First-principles data

HSE06 gives Gd3LuMo6O24 in P1, #1 a calculated band gap of 4.71 eV.
HSE06 gives BaSn2S5 in Pccn, #56 a calculated band gap of 2.52 eV. In experiments on BaSn2S5 (orthorhombic), the band gap is 2.35 eV (single crystal, approximate value).
r²SCAN predicts that IGZO (ZnInGaO4) in Cm, #8 has a density of 6.36 g/cm³, an energy above competing phases of 8 meV/atom and a cohesive energy of 4.45 eV/atom. Experiment gives ZnInGaO4 (amorphous) a density of 5.9 g/cm³ (film, X-ray reflectivity).
HSE06 gives LiLa2CuW4O16 in P1, #1 a net magnetic moment of 0.00 μB/atom.
r2SCAN+rVV10 predicts that Sc5Se5S2 in C2/m, #12 has a volume of 21.1 Å³/atom.
r2SCAN+D4 gives iodine trioxide (IO3) in P-1, #2 a barrier to sliding of 6.18 meV/Å² and a barrier to sliding, at the harder gap if there are two of 6.18 meV/Å².
r2SCAN+rVV10 gives a neutral vacancy on the bismuth sublattice (VBi) in Ag2Bi4Te7 in R-3m, #166 (at the Bi-rich extreme) a formation energy of 0.14 eV.
r2SCAN+rVV10 predicts that Dy3BiO3 in C2/m, #12 has a density of 9.53 g/cm³ and an energy above competing phases of 21 meV/atom.
the study of doping limits (r2SCAN, against HSE06's band edges) gives MgIn2N2 in R-3m, #166 a n-type doping limit below the conduction-band bottom of -0.56 eV, a p-type doping limit above the valence-band top of 0.37 eV and a higher doping limit of 0.37 eV.
r²SCAN predicts that Mg4Te3S in Pmm2, #25 has a bulk modulus of 41 GPa.
r²SCAN gives BaCdGeTe4 in Ama2, #40 a volume of 37.6 Å³/atom.
r²SCAN gives Ni6Zn5Al in P2/m, #10 a formation energy of -0.33 eV/atom.
r²SCAN predicts that a (102) slab of FeCoSi2 in P21, #4 has a surface energy of 2.19 J/m2.
r²SCAN gives L12 CrNi3 a shear modulus of 92 GPa and a Young's modulus of 238 GPa.
r2SCAN+rVV10 gives Tm3P2 in P-3m1, #164 (remark: 4f moments left out) a net magnetic moment of 0.00 μB/atom.
r2SCAN+U gives RbCrF6 in R-3, #148 a density of 3.49 g/cm³ and an energy above competing phases of -53 meV/atom.
r²SCAN predicts that Ag2HgSiSe2S2 in C2, #5 has a density of 5.80 g/cm³, an energy above competing phases of 37 meV/atom and a cohesive energy of 3.09 eV/atom.
r²SCAN gives a (001) slab of Mn5SiB2 in I4/mcm, #140 a surface energy of 2.12 J/m2.
r²SCAN predicts that a (210) slab of cubic perovskite caesium magnesium fluoride has a surface energy of 0.43 J/m2.
G0W0 from r2SCAN predicts that barium fluorapatite (Ba5(PO4)3F) has a calculated band gap by G0W0 of 8.23 eV.
r²SCAN gives HfZr5N5 in C2/m a density of 8.13 g/cm³, an energy above competing phases of 15 meV/atom, a cohesive energy of 7.13 eV/atom and a states at Fermi level of 0.40 per eV per atom.
r²SCAN predicts that Ta4NbV3 in Pmmm, #47 has a shear modulus of 53 GPa and a Young's modulus of 145 GPa.
r2SCAN+rVV10 predicts that Y6Ni2Cu in P-62m, #189 has a density of 5.52 g/cm³, an energy above competing phases of 74 meV/atom, a cohesive energy of 4.60 eV/atom and a states at Fermi level of 0.96 per eV per atom.
r2SCAN+rVV10 predicts that Ba3Hf2Se7 in I4/mmm, #139 has a net magnetic moment of 0.00 μB/atom.
r2SCAN+rVV10 predicts that GaSn16(BF4)7F28 in Cm, #8 has a calculated band gap of 4.28 eV.
the study of a defect (r2SCAN+rVV10, along one configuration coordinate) gives Pt on Ag's site in Ag2HgSiTe4 in I-42m a width of the defect's emission band at half its height, at 300 K of 0.17 eV.
r²SCAN gives CaY2BeO5 in Pna21, #33 a volume of 11.2 Å³/atom.
r²SCAN predicts that GdPt5Sb in R-3 (remark: the magnetic order is undecided) has a largest atomic moment of 7.03 μB, a magnetisation of 0.63 T, a size of the spin polarisation at Fermi level of 8 % and a lead of parallel spins over the best other order of 1 meV per magnetic atom.
r²SCAN predicts that MoNiP in Pnma has a density of 8.46 g/cm³, an energy above competing phases of 33 meV/atom, a cohesive energy of 5.10 eV/atom and a states at Fermi level of 0.71 per eV per atom. In the lab, MoNiP (ordered Fe2P (C22) type, P-62m) shows a density of 8.26 g/cm³ (measured density).
HSE06 predicts that Al15RuW8O48 in P312, #149 has a volume of 9.3 Å³/atom.
r²SCAN gives NaAuSn in Pnma a bulk modulus of 51 GPa.
r2SCAN+rVV10 predicts that Ga4AlSb5 in R3m, #160 has a formation energy of -0.21 eV/atom.